First-principles data

## tetragonal Al₂BiP in No. 122
r²SCAN+rVV10 results
mean atomic volume: 25.4 Å^3/atom

## hexagonal aluminum monosulfide in No. 194
HSE06+D3 results
mean atomic volume: 20.9 Å^3/atom

## monoclinic Sr₂ZnO₃ in No. 15
r2SCAN results
mean atomic volume: 15.1 Å^3/atom

## orthorhombic Sc₃Se in No. 62
r2SCAN results
mean atomic volume: 21.8 Å^3/atom